Relaxed structures from a DFT study of the ligand transfer Cl* + Al(CH3)3 → CH3* + AlCl(CH3)2, which hands CH3 to the added Co atom (originally bonded to 4 Cl) on CoCl2(10-14) with one added CoCl2 unit

They can include metastable forms and reference structures, such as a clean host or a free molecule. Learned potentials proposed many of the starting structures, and made any amorphous part.

A slab (1 Al, 3 C, 50 Cl, 25 Co and 9 H atoms, net moment 75 μB), relaxed in r2SCAN+rVV10 with the first 18 atoms held:
88
Lattice="12.6963 0 0 4.9352 11.6979 0 0 0 27.5" pbc="T T F"
Cl 12.586 0.162 6.004
Cl 2.826 2.115 6
Cl 5.766 4.064 6.002
Cl 8.706 6.013 6.003
Cl 11.646 7.96 6.004
Cl 14.584 9.909 6.005
Cl 7.898 0.851 6.411
Cl 10.836 2.801 6.411
Cl 13.774 4.753 6.413
Cl 4.016 6.702 6.414
Cl 6.955 8.65 6.414
Cl 9.894 10.598 6.411
Co 10.335 0.365 6.519
Co 13.272 2.317 6.518
Co 3.514 4.268 6.518
Co 6.454 6.216 6.52
Co 9.395 8.165 6.52
Co 12.332 10.114 6.519
Co 7.787 1.019 8.804
Co 10.742 2.949 8.818
Cl 8.36 3.37 8.849
Co 13.678 4.903 8.828
Co 3.914 6.856 8.838
Co 6.837 8.824 8.825
Co 9.779 10.763 8.826
Cl 10.202 0.57 8.853
Cl 5.385 1.419 8.862
Cl 13.148 2.518 8.858
Cl 3.379 4.471 8.86
Cl 11.299 5.305 8.874
Cl 6.309 6.433 8.854
Cl 14.233 7.263 8.903
Cl 9.243 8.38 8.853
Cl 4.45 9.212 8.912
Cl 12.191 10.329 8.853
Cl 7.394 11.173 8.913
Cl 7.747 1.116 11.212
Co 5.332 1.535 11.284
Cl 10.677 3.043 11.258
Co 8.293 3.464 11.288
Cl 5.902 3.912 11.276
Cl 13.616 4.985 11.276
Co 11.236 5.383 11.315
Cl 8.842 5.844 11.285
Cl 3.851 6.938 11.303
Co 14.161 7.333 11.34
Cl 11.76 7.77 11.312
Cl 6.777 8.879 11.267
Cl 9.738 10.845 11.253
Co 4.408 9.296 11.359
Co 7.351 11.245 11.371
Cl 4.931 11.677 11.401
Cl 14.723 9.689 11.468
Cl 2.95 1.883 11.562
Cl 5.492 1.632 13.646
Co 5.804 4.076 13.623
Co 8.69 6.022 13.625
Co 12.623 0.101 13.746
Cl 8.241 3.613 13.713
Cl 11.125 5.517 13.737
Co 11.607 7.921 13.651
Cl 13.981 7.412 13.793
Cl 4.354 9.434 13.835
Cl 12.221 10.261 13.819
Cl 7.259 11.174 13.766
Co 14.684 9.697 13.919
Cl 10.169 0.465 14.006
Co 3.028 1.873 14.13
Cl 6.455 6.243 14.143
Cl 3.591 4.174 14.235
Cl 9.398 8.171 14.167
Cl 13.362 2.116 14.463
H 3.998 0.565 15.472
Co 13.319 11.514 15.47
H 4.073 2.27 16.191
H 10.514 9.975 16.24
C 3.832 1.216 16.336
Cl 14.482 9.799 16.304
Cl 7.329 1.382 16.62
H 2.844 1.073 16.773
C 10.525 10.255 17.297
Al 5.272 0.476 17.569
H 11.476 9.917 17.721
H 9.742 9.658 17.778
C 5.317 1.312 19.334
H 5.323 2.404 19.28
H 4.441 1.029 19.926
H 6.199 1.01 19.903

A slab (1 Al, 3 C, 50 Cl, 25 Co and 9 H atoms, net moment 75 μB), relaxed in r2SCAN+rVV10 with the first 18 atoms held:
88
Lattice="12.6963 0 0 4.9352 11.6979 0 0 0 27.5" pbc="T T F"
Cl 12.586 0.162 6.004
Cl 2.826 2.115 6
Cl 5.766 4.064 6.002
Cl 8.706 6.013 6.003
Cl 11.646 7.96 6.004
Cl 14.584 9.909 6.005
Cl 7.898 0.851 6.411
Cl 10.836 2.801 6.411
Cl 13.774 4.753 6.413
Cl 4.016 6.702 6.414
Cl 6.955 8.65 6.414
Cl 9.894 10.598 6.411
Co 10.335 0.365 6.519
Co 13.272 2.317 6.518
Co 3.514 4.268 6.518
Co 6.454 6.216 6.52
Co 9.395 8.165 6.52
Co 12.332 10.114 6.519
Co 7.785 1.024 8.829
Co 10.718 2.965 8.832
Co 13.662 4.913 8.819
Co 3.917 6.853 8.825
Co 6.853 8.804 8.814
Co 9.794 10.76 8.819
Cl 10.187 0.582 8.859
Cl 5.407 1.417 8.882
Cl 13.124 2.53 8.852
Cl 8.336 3.38 8.901
Cl 3.376 4.476 8.854
Cl 11.276 5.313 8.889
Cl 6.321 6.42 8.86
Cl 14.23 7.266 8.877
Cl 9.259 8.372 8.855
Cl 4.462 9.208 8.872
Cl 12.199 10.33 8.856
Cl 7.408 11.156 8.861
Cl 6.798 8.901 11.247
Cl 7.718 1.113 11.271
Co 5.333 1.505 11.337
Cl 2.922 1.917 11.275
Cl 10.659 3.051 11.277
Co 8.253 3.487 11.343
Cl 13.611 4.992 11.256
Co 11.228 5.4 11.339
Cl 3.856 6.95 11.265
Co 14.168 7.345 11.312
Cl 11.778 7.786 11.302
Co 4.416 9.311 11.302
Cl 9.731 10.846 11.26
Co 7.351 11.244 11.303
Cl 4.945 11.689 11.299
Cl 5.856 3.857 11.419
Cl 14.733 9.701 11.435
Cl 8.864 5.833 11.455
Co 12.617 0.172 13.643
Co 2.797 2.149 13.604
Co 11.647 7.962 13.636
Cl 6.368 6.389 13.723
Cl 14.038 7.411 13.749
Cl 4.44 9.461 13.747
Cl 7.257 11.387 13.72
Cl 5.178 1.587 13.771
Cl 8.168 3.541 13.763
Cl 11.233 5.539 13.769
Cl 10.252 0.468 13.915
Co 5.767 3.99 13.886
Co 8.791 5.911 13.949
Co 14.761 9.676 13.888
Cl 12.309 10.259 13.944
Cl 3.427 4.318 13.997
Cl 9.437 8.215 14.107
Cl 13.247 2.302 14.199
Co 13.572 11.509 15.544
H 9.539 5.122 15.836
H 5.828 3.167 15.871
Al 6.712 5.935 15.942
C 8.725 5.751 16.219
C 5.781 4.191 16.266
Cl 14.751 9.727 16.259
H 4.747 4.38 16.555
H 9.165 6.675 16.593
H 6.505 8.361 16.688
Cl 7.722 1.301 16.766
H 4.94 7.563 16.791
C 6.011 7.426 16.967
H 8.44 5.155 17.103
H 6.354 4.033 17.194
H 6.147 7.298 18.044

A slab (1 Al, 3 C, 50 Cl, 25 Co and 9 H atoms, net moment 75 μB), relaxed in r2SCAN+rVV10 with the first 18 atoms held:
88
Lattice="12.6963 0 0 4.9352 11.6979 0 0 0 27.5" pbc="T T F"
Cl 12.586 0.162 6.004
Cl 2.826 2.115 6
Cl 5.766 4.064 6.002
Cl 8.706 6.013 6.003
Cl 11.646 7.96 6.004
Cl 14.584 9.909 6.005
Cl 7.898 0.851 6.411
Cl 10.836 2.801 6.411
Cl 13.774 4.753 6.413
Cl 4.016 6.702 6.414
Cl 6.955 8.65 6.414
Cl 9.894 10.598 6.411
Co 10.335 0.365 6.519
Co 13.272 2.317 6.518
Co 3.514 4.268 6.518
Co 6.454 6.216 6.52
Co 9.395 8.165 6.52
Co 12.332 10.114 6.519
Co 7.787 1.018 8.805
Co 10.742 2.95 8.817
Cl 8.361 3.37 8.847
Co 13.678 4.902 8.828
Co 3.913 6.857 8.838
Co 6.837 8.824 8.825
Co 9.779 10.763 8.825
Cl 10.202 0.569 8.853
Cl 5.385 1.418 8.863
Cl 13.148 2.518 8.858
Cl 3.379 4.472 8.86
Cl 11.3 5.305 8.874
Cl 6.309 6.434 8.854
Cl 14.232 7.262 8.9
Cl 9.244 8.38 8.852
Cl 4.449 9.212 8.912
Cl 12.192 10.328 8.853
Cl 7.393 11.172 8.911
Cl 7.747 1.117 11.212
Co 5.332 1.533 11.285
Cl 10.676 3.043 11.257
Co 8.29 3.465 11.285
Cl 5.899 3.913 11.272
Cl 13.615 4.987 11.277
Co 11.235 5.382 11.316
Cl 8.841 5.843 11.282
Cl 3.849 6.937 11.302
Co 14.158 7.336 11.338
Cl 11.758 7.77 11.312
Cl 6.779 8.882 11.266
Cl 9.735 10.845 11.252
Co 4.407 9.294 11.36
Co 7.346 11.249 11.367
Cl 4.926 11.677 11.397
Cl 14.722 9.69 11.467
Cl 2.949 1.885 11.559
Cl 5.488 1.634 13.645
Co 5.804 4.079 13.62
Co 8.69 6.024 13.622
Co 12.621 0.105 13.745
Cl 8.236 3.613 13.71
Cl 11.121 5.515 13.737
Co 11.608 7.922 13.651
Cl 13.981 7.412 13.791
Cl 4.354 9.434 13.832
Cl 12.226 10.263 13.827
Cl 7.255 11.179 13.763
Co 14.683 9.697 13.918
Cl 10.174 0.467 14.009
Co 3.025 1.877 14.126
Cl 6.455 6.246 14.141
Cl 3.591 4.18 14.227
Cl 9.398 8.173 14.16
Cl 13.359 2.124 14.454
H 3.986 0.567 15.476
Co 13.325 11.513 15.479
H 4.082 2.273 16.186
H 10.456 9.971 16.221
C 3.836 1.221 16.34
Cl 14.49 9.793 16.303
Cl 7.331 1.391 16.609
H 2.85 1.091 16.785
C 10.535 10.255 17.275
Al 5.282 0.474 17.561
H 11.512 9.922 17.638
H 9.788 9.656 17.808
C 5.336 1.292 19.334
H 5.349 2.384 19.293
H 4.459 1.007 19.925
H 6.218 0.977 19.898

A slab (50 Cl and 25 Co atoms, net moment 75 μB), relaxed in r2SCAN+rVV10 with the first 18 atoms held:
75
Lattice="12.6963 0 0 4.9352 11.6979 0 0 0 27.5" pbc="T T F"
Cl 12.586 0.162 6.004
Cl 2.826 2.115 6
Cl 5.766 4.064 6.002
Cl 8.706 6.013 6.003
Cl 11.646 7.96 6.004
Cl 14.584 9.909 6.005
Cl 7.898 0.851 6.411
Cl 10.836 2.801 6.411
Cl 13.774 4.753 6.413
Cl 4.016 6.702 6.414
Cl 6.955 8.65 6.414
Cl 9.894 10.598 6.411
Co 10.335 0.365 6.519
Co 13.272 2.317 6.518
Co 3.514 4.268 6.518
Co 6.454 6.216 6.52
Co 9.395 8.165 6.52
Co 12.332 10.114 6.519
Co 7.789 1.015 8.82
Co 10.727 2.961 8.82
Co 13.669 4.912 8.825
Co 3.914 6.856 8.838
Co 6.847 8.811 8.824
Co 9.789 10.761 8.821
Cl 10.193 0.573 8.857
Cl 5.405 1.415 8.87
Cl 13.133 2.528 8.853
Cl 8.346 3.366 8.872
Cl 3.375 4.478 8.855
Cl 11.288 5.315 8.875
Cl 6.314 6.428 8.857
Cl 14.231 7.266 8.898
Cl 9.254 8.378 8.854
Cl 4.46 9.207 8.898
Cl 12.196 10.326 8.857
Cl 7.404 11.16 8.876
Cl 7.723 1.111 11.256
Co 5.341 1.516 11.317
Cl 2.937 1.94 11.307
Cl 10.667 3.053 11.259
Co 8.282 3.46 11.321
Cl 5.88 3.892 11.319
Cl 13.604 4.993 11.27
Co 11.218 5.398 11.319
Cl 8.821 5.844 11.307
Cl 3.856 6.941 11.293
Co 14.16 7.341 11.339
Cl 11.754 7.778 11.317
Cl 6.799 8.9 11.27
Co 4.419 9.301 11.34
Cl 9.728 10.855 11.26
Co 7.353 11.254 11.322
Cl 4.952 11.687 11.318
Cl 14.73 9.688 11.451
Co 12.606 0.185 13.661
Cl 5.254 1.639 13.724
Co 2.831 2.133 13.654
Cl 8.2 3.593 13.726
Co 5.769 4.058 13.678
Cl 11.115 5.523 13.735
Co 8.684 6.017 13.654
Co 11.616 7.949 13.66
Cl 7.278 11.4 13.736
Cl 13.996 7.406 13.776
Cl 4.422 9.478 13.778
Cl 10.234 0.482 13.898
Co 14.732 9.686 13.905
Cl 12.267 10.251 13.9
Cl 13.264 2.312 14.199
Cl 3.51 4.277 14.175
Cl 6.445 6.224 14.174
Cl 9.4 8.172 14.196
Co 13.484 11.575 15.495
Cl 14.658 9.803 16.259
Cl 7.541 1.393 16.595

A slab (1 C, 49 Cl, 25 Co and 3 H atoms, net moment 75 μB), relaxed in r2SCAN+rVV10 with the first 18 atoms held:
78
Lattice="12.6963 0 0 4.9352 11.6979 0 0 0 27.5" pbc="T T F"
Cl 12.586 0.162 6.004
Cl 2.826 2.115 6
Cl 5.766 4.064 6.002
Cl 8.706 6.013 6.003
Cl 11.646 7.96 6.004
Cl 14.584 9.909 6.005
Cl 7.898 0.851 6.411
Cl 10.836 2.801 6.411
Cl 13.774 4.753 6.413
Cl 4.016 6.702 6.414
Cl 6.955 8.65 6.414
Cl 9.894 10.598 6.411
Co 10.335 0.365 6.519
Co 13.272 2.317 6.518
Co 3.514 4.268 6.518
Co 6.454 6.216 6.52
Co 9.395 8.165 6.52
Co 12.332 10.114 6.519
Co 7.797 0.999 8.82
Co 10.732 2.957 8.818
Co 13.666 4.927 8.83
Co 3.901 6.87 8.841
Co 6.846 8.81 8.823
Co 9.797 10.751 8.819
Cl 10.198 0.568 8.855
Cl 5.416 1.405 8.861
Cl 13.136 2.538 8.853
Cl 8.348 3.351 8.863
Cl 3.368 4.491 8.857
Cl 11.287 5.318 8.878
Cl 6.304 6.43 8.856
Cl 14.217 7.283 8.919
Cl 9.258 8.371 8.854
Cl 4.457 9.211 8.902
Cl 12.201 10.313 8.858
Cl 7.417 11.156 8.863
Cl 7.727 1.094 11.262
Co 5.35 1.507 11.306
Cl 2.959 1.945 11.278
Cl 10.664 3.039 11.254
Co 8.28 3.438 11.308
Cl 5.879 3.883 11.281
Cl 13.6 5.012 11.282
Co 11.211 5.388 11.316
Cl 8.805 5.814 11.269
Cl 3.839 6.96 11.301
Cl 6.807 8.901 11.261
Cl 9.74 10.853 11.261
Co 7.365 11.255 11.309
Cl 4.978 11.694 11.265
Co 14.142 7.38 11.367
Cl 11.74 7.765 11.401
Co 4.425 9.313 11.353
Cl 14.727 9.725 11.486
Co 12.591 0.231 13.594
Co 2.811 2.153 13.615
Co 5.719 4.085 13.617
Co 8.62 6.003 13.598
Cl 5.251 1.66 13.733
Cl 8.152 3.59 13.727
Cl 11.055 5.454 13.729
Cl 7.28 11.437 13.722
Cl 14.021 7.455 13.818
Co 11.587 7.83 13.791
Cl 4.457 9.497 13.765
Co 14.746 9.885 13.931
Cl 10.344 0.474 13.986
Cl 12.204 10.22 14.004
Cl 13.269 2.373 14.141
Cl 3.48 4.302 14.141
Cl 6.389 6.235 14.14
Cl 9.306 8.159 14.061
Co 12.661 9.06 15.933
H 11.702 6.558 16.139
Cl 14.759 9.674 16.313
C 11.616 7.545 16.594
H 10.563 7.788 16.751
H 12.109 7.477 17.577

A slab (1 Al, 3 C, 50 Cl, 25 Co and 9 H atoms, net moment 75 μB), relaxed in r2SCAN+rVV10 with the first 18 atoms held:
88
Lattice="12.6963 0 0 4.9352 11.6979 0 0 0 27.5" pbc="T T F"
Cl 12.586 0.162 6.004
Cl 2.826 2.115 6
Cl 5.766 4.064 6.002
Cl 8.706 6.013 6.003
Cl 11.646 7.96 6.004
Cl 14.584 9.909 6.005
Cl 7.898 0.851 6.411
Cl 10.836 2.801 6.411
Cl 13.774 4.753 6.413
Cl 4.016 6.702 6.414
Cl 6.955 8.65 6.414
Cl 9.894 10.598 6.411
Co 10.335 0.365 6.519
Co 13.272 2.317 6.518
Co 3.514 4.268 6.518
Co 6.454 6.216 6.52
Co 9.395 8.165 6.52
Co 12.332 10.114 6.519
Co 7.791 1.012 8.82
Co 10.729 2.958 8.821
Co 13.668 4.918 8.825
Co 3.908 6.865 8.836
Co 6.847 8.811 8.829
Co 9.789 10.761 8.819
Cl 10.194 0.574 8.856
Cl 5.41 1.412 8.872
Cl 13.134 2.534 8.854
Cl 8.347 3.361 8.875
Cl 3.374 4.485 8.856
Cl 11.285 5.311 8.868
Cl 6.31 6.429 8.858
Cl 14.228 7.271 8.891
Cl 9.251 8.377 8.854
Cl 4.463 9.209 8.896
Cl 12.194 10.326 8.856
Cl 7.409 11.158 8.873
Cl 7.726 1.106 11.263
Co 5.351 1.51 11.322
Cl 2.959 1.947 11.285
Cl 10.666 3.054 11.264
Co 8.284 3.448 11.326
Cl 5.884 3.89 11.303
Cl 13.599 5.01 11.272
Co 11.214 5.398 11.311
Cl 8.811 5.829 11.29
Cl 3.844 6.958 11.297
Co 14.155 7.363 11.338
Cl 11.74 7.778 11.272
Cl 6.796 8.905 11.277
Co 4.413 9.313 11.349
Cl 9.728 10.856 11.267
Co 7.354 11.258 11.325
Cl 4.968 11.69 11.273
Cl 14.716 9.719 11.404
Co 12.546 0.24 13.603
Co 2.793 2.161 13.619
Co 5.736 4.088 13.643
Co 8.651 6.025 13.626
Co 11.562 7.965 13.599
Cl 5.247 1.663 13.743
Cl 8.176 3.603 13.743
Cl 11.091 5.548 13.731
Cl 7.246 11.448 13.743
Cl 13.963 7.503 13.761
Cl 4.375 9.501 13.774
Co 14.648 9.885 13.831
Cl 10.269 0.461 13.892
Cl 12.191 10.239 13.897
Cl 13.234 2.399 14.07
Cl 9.335 8.192 14.116
Cl 3.487 4.303 14.15
Cl 6.413 6.243 14.154
Co 12.292 10.388 16.246
Cl 14.577 9.64 16.323
H 11.406 1.628 16.406
H 12.213 0.065 16.556
Cl 8.025 0.867 16.768
H 10.853 8.438 16.99
H 9.904 9.942 16.95
C 11.559 0.779 17.074
C 10.869 9.507 17.226
Al 14.835 11.61 17.609
H 12.116 1.136 17.945
H 11.028 9.627 18.301
C 14.44 10.984 19.404
H 13.519 10.398 19.452
H 15.246 10.358 19.799
H 9.385 0.128 20.093
